isolated system of one neutral sodium atom and one neutral strontium atom, lowest electronic state found, relative to the separated-atom limit | scalar-relativistic LDA (remark: not checked against measurements) | interaction energy at a separation of 1.1 Å 57.24 eV | interaction energy at a separation of 1.2 Å 40.52 eV | interaction energy at a separation of 1.3 Å 28.75 eV | interaction energy at a separation of 1.4 Å 20.43 eV | interaction energy at a separation of 1.5 Å 14.54 eV | interaction energy at a separation of 1.6 Å 10.48 eV
an isolated pair of neutral Li and Ga atoms, lowest electronic state found, relative to the separate atoms | scalar-relativistic MP2 (remark: not checked against measurements) | interaction energy at a separation of 0.7 Å 75.87 eV | interaction energy at a separation of 0.8 Å 46.75 eV | interaction energy at a separation of 0.9 Å 30.01 eV | interaction energy at a separation of 1 Å 20.06 eV | interaction energy at a separation of 1.1 Å 13.84 eV | interaction energy at a separation of 1.2 Å 9.733 eV
an isolated pair of neutral B and Si atoms, lowest electronic state found, relative to the separate atoms | scalar-relativistic PBE0 (remark: not checked against measurements) | interaction energy at a separation of 0.7 Å 78.25 eV | interaction energy at a separation of 0.8 Å 51.15 eV | interaction energy at a separation of 0.9 Å 34.32 eV | interaction energy at a separation of 1 Å 22.82 eV | interaction energy at a separation of 1.1 Å 14.58 eV | interaction energy at a separation of 1.2 Å 8.722 eV
an isolated pair of neutral Cr and Lu atoms, lowest electronic state found, relative to the separate atoms | scalar-relativistic ωB97M-V (remark: not checked against measurements) | interaction energy at a separation of 1.3 Å 28.38 eV | interaction energy at a separation of 1.4 Å 17.58 eV | interaction energy at a separation of 1.5 Å 10.93 eV | interaction energy at a separation of 1.6 Å 6.652 eV | interaction energy at a separation of 1.8 Å 2.612 eV | interaction energy at a separation of 2 Å 1.210 eV
isolated system of one neutral neon atom and one neutral sulfur atom, lowest electronic state found, relative to the separated-atom limit | scalar-relativistic Hartree-Fock (remark: not checked against measurements) | interaction energy at a separation of 2.4 Å 0.405 eV | interaction energy at a separation of 2.6 Å 0.202 eV | interaction energy at a separation of 2.8 Å 0.100 eV
isolated system of one neutral rubidium atom and one neutral barium atom, lowest electronic state found, relative to the separated-atom limit | scalar-relativistic Hartree-Fock (remark: not checked against measurements) | interaction energy at a separation of 2.4 Å 5.099 eV | interaction energy at a separation of 2.6 Å 3.305 eV | interaction energy at a separation of 2.8 Å 2.243 eV | interaction energy at a separation of 3 Å 1.582 eV | interaction energy at a separation of 3.25 Å 1.055 eV | interaction energy at a separation of 3.5 Å 0.715 eV
isolated system of one neutral boron atom and one neutral tin atom, lowest electronic state found, relative to the separated-atom limit | scalar-relativistic Hartree-Fock (remark: not checked against measurements) | interaction energy at a separation of 1.5 Å 6.202 eV | interaction energy at a separation of 1.6 Å 3.294 eV | interaction energy at a separation of 1.8 Å -0.092 eV | interaction energy at a separation of 2 Å -1.310 eV
isolated system of one neutral scandium atom and one neutral cobalt atom, lowest electronic state found, relative to the separated-atom limit | scalar-relativistic ωB97M-V (remark: not checked against measurements) | interaction energy at a separation of 1.1 Å 30.85 eV | interaction energy at a separation of 1.2 Å 16.62 eV | interaction energy at a separation of 1.3 Å 8.243 eV | interaction energy at a separation of 1.4 Å 3.566 eV | interaction energy at a separation of 1.5 Å 1.129 eV | interaction energy at a separation of 1.6 Å -0.008 eV
isolated system of one neutral rubidium atom and one neutral iridium atom, lowest electronic state found, relative to the separated-atom limit | scalar-relativistic PBE0 (remark: not checked against measurements; lacks spin-orbit coupling, which matters here) | interaction energy at a separation of 1.1 Å 142.0 eV | interaction energy at a separation of 1.2 Å 88.99 eV | interaction energy at a separation of 1.3 Å 55.80 eV | interaction energy at a separation of 1.4 Å 34.68 eV | interaction energy at a separation of 1.5 Å 21.16 eV | interaction energy at a separation of 1.6 Å 12.53 eV
isolated system of one neutral neon atom and one neutral zirconium atom, lowest electronic state found, relative to the separated-atom limit | scalar-relativistic MP2 (remark: not checked against measurements) | interaction energy at a separation of 0.7 Å 270.9 eV | interaction energy at a separation of 0.8 Å 162.2 eV | interaction energy at a separation of 1.1 Å 44.67 eV | interaction energy at a separation of 1.2 Å 29.77 eV | interaction energy at a separation of 1.3 Å 19.75 eV | interaction energy at a separation of 1.4 Å 13.08 eV
isolated system of one neutral molybdenum atom and one neutral silver atom, lowest electronic state found, relative to the separated-atom limit | scalar-relativistic LDA (remark: not checked against measurements) | interaction energy at a separation of 1.3 Å 51.99 eV | interaction energy at a separation of 1.4 Å 33.67 eV | interaction energy at a separation of 1.5 Å 21.65 eV | interaction energy at a separation of 1.6 Å 13.45 eV | interaction energy at a separation of 1.8 Å 4.435 eV | interaction energy at a separation of 2 Å 0.443 eV
an isolated pair of neutral S and Y atoms, lowest electronic state found, relative to the separate atoms | scalar-relativistic ωB97M-V (remark: not checked against measurements) | interaction energy at a separation of 1.8 Å -0.872 eV | interaction energy at a separation of 2 Å -4.132 eV
an isolated pair of neutral Se and Ag atoms, lowest electronic state found, relative to the separate atoms | scalar-relativistic PBE0 (remark: not checked against measurements) | interaction energy at a separation of 0.3 Å 9742.8 eV | interaction energy at a separation of 0.35 Å 6544.2 eV | interaction energy at a separation of 0.4 Å 4621.6 eV | interaction energy at a separation of 0.45 Å 3286.2 eV | interaction energy at a separation of 0.5 Å 2339.4 eV | interaction energy at a separation of 0.6 Å 1281.6 eV
isolated system of one neutral copper atom and one neutral tin atom, lowest electronic state found, relative to the separated-atom limit | scalar-relativistic r²SCAN (remark: not checked against measurements) | interaction energy at a separation of 0.7 Å 667.0 eV | interaction energy at a separation of 0.8 Å 408.9 eV | interaction energy at a separation of 0.9 Å 257.2 eV | interaction energy at a separation of 1 Å 161.6 eV | interaction energy at a separation of 1.1 Å 99.80 eV | interaction energy at a separation of 1.2 Å 61.68 eV
isolated system of one neutral argon atom and one neutral zirconium atom, lowest electronic state found, relative to the separated-atom limit | scalar-relativistic Hartree-Fock (remark: not checked against measurements) | interaction energy at a separation of 0.25 Å 7853.2 eV | interaction energy at a separation of 0.3 Å 5162.9 eV | interaction energy at a separation of 0.35 Å 3605.1 eV | interaction energy at a separation of 0.4 Å 2554.5 eV | interaction energy at a separation of 0.45 Å 1815.1 eV | interaction energy at a separation of 0.5 Å 1328.9 eV
an isolated pair of neutral F and Hf atoms, lowest electronic state found, relative to the separate atoms | scalar-relativistic LDA (remark: not checked against measurements) | interaction energy at a separation of 0.2 Å 10143.9 eV | interaction energy at a separation of 0.25 Å 6200.1 eV | interaction energy at a separation of 0.3 Å 4009.5 eV | interaction energy at a separation of 0.35 Å 2662.8 eV | interaction energy at a separation of 0.4 Å 1825.0 eV | interaction energy at a separation of 0.45 Å 1291.0 eV